formula  symmetry  case  functional  WF [eV]
Pt2Ag3  I4/mmm  (101) surface, 8.3 Å film  WC  4.79